Calculated properties

MoS2 (space group R-3m, rhombohedral) was studied in r2SCAN, where its N(E) within ~0.2 eV of EF equals 0.451 states/eV per atom and its avg. Fermi velocity vF equals 3.560 10⁵ m/s. Al3Ga5C6 (space group Pm) was studied in PET-MAD-S 1.6 (machine-learned potential), where its enthalpy of formation equals 0.2 eV/atom. Within HSE06, Ba2LaCoO6 (space group Fm-3m) (+1% biaxial strain in the (001) plane) is found to have a largest single-site spin moment (m_max) of 1.985 μ_B. V3GaC (space group Cmcm) was studied in TM (remark: doubtful: the cell isn't fully relaxed), where its N(E) within ~0.2 eV of EF equals 0.599 states/eV per atom. Si (space group C2/m) (+3.6% biaxial strain in the (010) plane) was studied in PET-MAD-S 1.6 (machine-learned potential), where its energy difference ΔE with respect to the unstrained lattice equals 31.20 meV/atom and its mean in-plane stress (negative in compression) equals 6.198 GPa. Within MACE-MPA-0 (machine-learned potential), ZnCa3O (space group Pm-3m, cubic) is found to have a GH of 26.88 GPa, a polycrystalline Young's modulus (Hill) of 67.14 GPa, an elastic constant C11 of 66.05 GPa, an elastic constant C12 of 33.84 GPa, an elastic constant C44 of 37.89 GPa and a Poisson's ratio (Hill) of 0.249. C26H8F4N4S2 (space group P2_1/c, monoclinic) (pressure: 1 GPa) was studied in r2SCAN+D3(BJ), where its reciprocal of the direction-averaged inverse hole effective mass equals 2.599 m₀. Al4NiRh3 (space group P4/mmm, tetragonal) was studied in HSE06 (remark: without LO-TO splitting), where its highest optical phonon frequency at Γ equals 426 cm^-1. Within PBEsol+DMFT, VCrF6 (space group R-3, rhombohedral) (fixed CrMoF6 cell) is found to have a maximum dynamically screened moment of a d shell in the paramagnetic state of 2.944 μ_B and a highest instantaneous on-site magnetic moment of the d electrons of 3.018 μ_B. Mo2RuSiN2 (space group P4mm, tetragonal) was studied in vdW-DF-cx (remark: doubtful: it includes the strain energy of another functional's geometry), where its enthalpy of formation equals -0.5 eV/atom. Within PBEsol, Hg3PI3 (space group Pm) (remark: doubtful) is found to have a one-third of the trace of the high-frequency dielectric tensor of 9.015 and a directionally averaged long-wavelength refractive index of 3.002. ZnCo2Gd3 (space group P4/mmm, tetragonal) (fixed Lu3Co2Zn cell) was studied in PBEsol, where its B0 equals 112 GPa. SnPt2S4Se2 (space group P3m1) (+0.75% biaxial strain in the (0001) plane) was studied in rev-vdW-DF2, where its energy difference ΔE with respect to the unstrained lattice equals 1.194 meV/atom and its mean in-plane stress (negative in compression) equals 1.238 GPa. Cs5CoSeO2 (space group P4/mmm) was studied in PBEsol, where its cell volume per atom equals 35 A^3/atom. Sb2O2Se (space group Immm, orthorhombic) was studied in HSE06 (remark: doubtful), where its calculated min. direct gap equals 0.879 eV. Within r2SCAN, Ag2SiSeTe2 (space group Cmc21) (+1.6% biaxial strain in the (100) plane) is found to have a reciprocal of the direction-averaged inverse hole effective mass of 0.620 m₀, an energy difference ΔE with respect to the unstrained lattice of 2.794 meV/atom and a mean in-plane stress (negative in compression) of 0.998 GPa.